Na3In2CoO6 [C2/m]
functional: DFT (r2SCAN)
mean atomic volume: 11 Å³ per atom

CaLi2 [I4/mmm], (100) surface, 9.5 Å film
functional: DFT (PBEsol)
surface formation energy: 0.5 J m⁻²

Sr3AsCl3 [#221], neutral v_{Cl}, 28-atom simulation cell, with respect to the elemental phases
functional: PET-OMat-S (machine-learned potential)
ΔE_f: 4.5 eV

ordered Hf0.75Zr0.25O2 [#121]
functional: DFT (PBEsol)
a-axis length: 5.048 Å
c-axis length: 10.30 Å